Within r2SCAN, Zr$_4$Ti$_5$N$_{10}$ (space group C2/m) (spin-restricted) is found to have a volume of 11.0 Å³ per atom.

NaLi$_4$CuAs$_2$ (space group R3m) was studied in r2SCAN, where its volume equals 14.6 Å³ per atom.

Within r2SCAN, Mn2Fe5AuN7 (space group R3m) is found to have a volume of 11.3 Å³ per atom.

AuAl3P2Te2 (space group P-4m2) was studied in r2SCAN+rVV10, where its volume equals 24.8 Å³ per atom.

Li2WN2 (space group P63/mmc) was studied in r2SCAN, where its volume equals 8.7 Å³ per atom.

Within HSEsol, CdZnBe$_3$S$_5$ (space group P2$_1$) is found to have a volume of 16.8 Å³ per atom.

Within r2SCAN, Ti$_7$Rh$_{10}$Ga$_3$ (space group C2/m) is found to have a volume of 14.5 Å³ per atom.

Within r2SCAN, V$_5$B$_6$ (space group Cmmm) is found to have a volume of 8.6 Å³ per atom.